When the reaction BN* → B* + N* on Ir(211) is calculated with rev-vdW-DF2 (remark: this method missed its lab check; the barrier may be too low, as DFT didn't follow the whole path), the activation barrier relative to the adsorbed reactant is 1.28 eV.
When tetragonal ScAg4 (No. 87) (cell and coordinates from the r²SCAN meta-GGA) is calculated with GGA-PBEsol, the ballistic conductance per unit area across the (001) plane is 0.446 ×10¹⁵ S/m², the ballistic conductance per unit area across the (100) plane is 0.430 ×10¹⁵ S/m², the ballistic conductance per unit area across the (110) plane is 0.454 ×10¹⁵ S/m², the ballistic conductance per unit area across the (101) plane is 0.471 ×10¹⁵ S/m² and the ballistic conductance per unit area across the (111) plane is 0.484 ×10¹⁵ S/m².
When the surface reaction CH3OH(ads) → CH3O(ads) + H(ads) on Cp-covered Mo(110) (2.3 Cp nm⁻²) (surface cell area 1.75 nm²) is calculated with rev-vdW-DF2 (remark: this method missed its lab check on clean surfaces' barriers; the barrier may be too high, as the path starts above the reactants' lowest state; the clean surface's cell may differ in width), the transition-state energy relative to that on the clean surface, both referenced to the gas phase is 0.26 eV.
We ran transition-state theory on r2SCAN+rVV10 on dicarbonyl(cyclopentadienyl)(ethyl)ruthenium adsorbed on a full inhibitor layer of aniline (bound by aniline → C6H6N* + ½ H2; 1.9 per nm²), less one molecule per cell, on clean (0001) facet of Ru (1.57 nm² supercell) (remark: not checked against measurements; with estimated vibrations) and found that its Ea(molecular desorption, 250 °C) in the Arrhenius rate law is 3.22 eV, its log10 of the pre-exponential factor for molecular desorption in s⁻¹ at 250 °C is 19.9, its log10 of the rate coefficient for molecular desorption in s⁻¹ at 150 °C is -18.5, its log10 of the rate coefficient for molecular desorption in s⁻¹ at 250 °C is -11.2 and its log10 of the rate coefficient for molecular desorption in s⁻¹ at 350 °C is -6.2.
We ran RPBE on rescaled r2SCAN geometries on a free-standing 1.76 nm thick (001) film of TaAs (I41md) (12 atomic layers, unlike faces with the top one Ta-terminated, 300 K, current along the less conductive in-plane <100> axis) (remark: not checked against measurements) and found that its Sharvin conductance per unit width with EF shifted by -0.2 eV is 8.41 G₀/nm, its Sharvin conductance per unit width with EF shifted by -0.1 eV is 7.26 G₀/nm, its Sharvin conductance per unit width with EF shifted by +0.1 eV is 4.46 G₀/nm and its Sharvin conductance per unit width with EF shifted by +0.2 eV is 3.74 G₀/nm.
When wurtzite Al0.75Sc0.25N with Hf on 6.25% of the cation sites and compensating vacancies on 2.08% of the cation sites ((0001) film at +1% biaxial strain, one quasi-random Al32Sc12Hf3N48 cell, single domain) is calculated with r²SCAN (remark: not checked against measurements), the e33 is 2.89 C m⁻², the e31 is -0.61 C m⁻², the e15 is -0.14 C m⁻² and the piezoelectric stress constant e31,f of a clamped thin film is -2.38 C m⁻².
We ran r2SCAN+rVV10 on the reaction HF(g) → HF(surface, split or whole) on fluorinated bixbyite In2O3(111), with 3.4 bridging F per nm², after adsorbing 4.5 HF per nm² (1.78 nm² cell) (remark: not checked against measurements; a rebuilt layer, which a real surface needn't reach) and found that its mean energy of reaction for building up this coverage from zero is -1.39 eV and its average reaction energy from 3.4 per nm² to this coverage is -1.36 eV.
We ran HSE06 ΔSCF on r2SCAN+rVV10 geometries on a C atom (in C5H5; bonded to H and 2 C; one of 4 alike) of reacted MgCp2 (split into C5H5Mg (on O and Zn) and C5H5 (on In)) on bare amorphous InGaZnO4 (coverage 0.86 per nm²) (remark: not checked against measurements; one small patch, and a learned potential made the glass; other products may be lower) and found that its carbon 1s core-electron binding energy shift (ΔCEBE) relative to the C site bonded to H, 2 C and Mg in a free magnesocene molecule is -0.57 eV.
We ran HSE06 ΔSCF on a Si atom (bonded to 1 Cl at 2.06 Å and 3 Si at 2.32 to 2.41 Å; bonded to the added Cl; 0.8 Å into the Si from the interface) at a Si dangling bond (backed by three Si, a model of the Pb1 centre) with added Cl (charge 0; at the interface) in a stack of SiO2 on Si(001) (remark: atoms' shifts narrowly missed their lab check; one small model of the interface; the frozen core made Si's shifts 12% too large in test molecules) and found that its Si 2p CLS vs. the same atom with the defect absent is 0.70 eV.
When the gas-phase reaction Ir(hfac)(CO)2 → Ir(CF3)(CO)2 + CF3C(O)CHCO (hfac: hexafluoroacetylacetonate) is calculated with r2SCAN-D4//PBE0-D3(BJ) (remark: the same calculation in ωB97M-V missed its lab check on main-group barriers; the saddle lies below the separated products; a bond opens before this saddle, over an unknown barrier), the ΔH‡_298 (single step) is 231.8 kJ/mol.
We ran r²SCAN on the V_Ga defect at the 90° Shockley partial with Ga core in cubic gallium arsenide (GaAs) (No. 216) (Burgers vector 1/6⟨112⟩, line along ⟨110⟩, glide plane (111), core structure: glide set, with the double-period reconstruction, one defect per 16.0 Å of line) (remark: not checked against measurements) and found that its ε(+1/-1) − E_VBM in the bulk is 0.19 eV, its ε(-1/-2) − E_VBM in the bulk is 0.30 eV and its ε(-2/-3) − E_VBM in the bulk is 0.53 eV.
We ran r2SCAN on HSE06 geometries on Pt at an interstitial site (Pt_i) in diamond cubic silicon (+1 charge state, S = 1/2, approximate C2h symmetry) (remark: probably depends on the cell's size) and found that its summed spin population Σρ(Pt) is 0.05 electrons and its summed spin population Σρ(Si) is 0.95 electrons.
We ran PBEsol ΔSCF on r2SCAN geometries on the N-F pair (N_C–F_i) in 4H-silicon carbide (4H polytype, charge 0, on the C site with 4 Si at 1.89 Å, atom: N with 4 Si at 1.82 to 2.02 Å and 1 F at 2.21 Å, part of the defect) (remark: such values missed their lab check) and found that its N 1s core-level binding energy shift relative to substitutional N on the C site in charge state +1 is -0.92 eV.
We ran scalar-relativistic r2SCAN on a pair of neutral N and La atoms in vacuum (classical trajectories on the repulsive branch of the lowest potential curve found, La impinging on stationary N, laboratory impact energy) (remark: not checked against measurements) and found that its stopping cross section due to elastic nuclear collisions at 1092 eV is 538 eV Å², its stopping cross section due to elastic nuclear collisions at 3275 eV is 984 eV Å², its stopping cross section due to elastic nuclear collisions at 10917 eV is 1580 eV Å² and its stopping cross section due to elastic nuclear collisions at 32751 eV is 2140 eV Å².
When tetragonal P42/nmc HfO2 with Ce substituting 18.8% of the cations (zero pressure, one Hf26Ce6O64 SQS) is calculated with LDA (remark: the same calculation in r2SCAN+rVV10 missed its lab check; the tetragonal cell is distorted, and is tetragonal only on average), the relative energy (polar Pca2_1 phase = 0) is 6.3 meV per formula unit.
When the gas-phase reaction Co(CO)2(NO)(NH3) → Co(CO)2(NO) + NH3 is calculated with PBE0-D3(BJ), the initial-state Co-N bond length for the ligand that is lost is 2.096 Å, the total Wiberg-Mayer bond order to the leaving ligand is 0.23, the relaxed stretching force constant of the bond being broken is 99 N/m, the q_Bader(leaving ligand) in the reactant is 0.13 e and the non-ZPE-corrected dissociation energy to fragments in their unrelaxed geometries is 112 kJ/mol.